Calculations on Ba3 O7 Sr4 (No. 71) ([001] axis strained uniaxially by -3.6%) with rigid-ion Morse (force field) yield an energy relative to the unstrained cell of 5.635 meV/atom and a uniaxial stress, positive in tension of -2.671 GPa.
With SevenNet-0 (machine-learned potential), we obtain for Al1 Ta4 W5 (No. 123) (biaxially strained by -0.5% in the (001) plane) an energy relative to the unstrained cell of 0.455 meV/atom and a mean in-plane stress, positive in tension of -0.842 GPa.
With DFT-r2SCAN, we obtain for Ag3 Ca1 Ga2 (No. 65) (biaxially strained by +2% in the (001) plane) (remark: doubtful) an energy relative to the unstrained cell of 6.109 meV/atom.
With DFT-PBEsol, we obtain for Ga2 Se1 Te2 (No. 9) (biaxially strained by -1% in the (010) plane) an energy relative to the unstrained cell of 1.103 meV/atom and a mean in-plane stress, positive in tension of -0.623 GPa.
Calculations on Ca1 Cs1 P1 (No. 129) (biaxially strained by -0.5% in the (001) plane) with BEEF-vdW yield an energy relative to the unstrained cell of 0.268 meV/atom and a mean in-plane stress, positive in tension of -0.218 GPa.
Calculations on O3 Rb2 Te1 (No. 150) (biaxially strained by -1.5% in the (0001) plane) with DFT-PBEsol yield an energy relative to the unstrained cell of 1.849 meV/atom and a mean in-plane stress, positive in tension of -0.889 GPa.
With PET-OMat-S (machine-learned potential), we obtain for Ag1 Cs1 F6 Hf1 (No. 149) (shear strain of +2.25% between the [1-100] and [11-20] directions) an energy relative to the unstrained cell of 0.167 meV/atom and a shear stress of 0.111 GPa.
With PET-OMAD-S+D3(BJ) (machine-learned potential), we obtain for wurtzite BeO (biaxially strained by +2% in the (10-10) plane) an energy relative to the unstrained cell of 8.052 meV/atom and a mean in-plane stress, positive in tension of 9.176 GPa.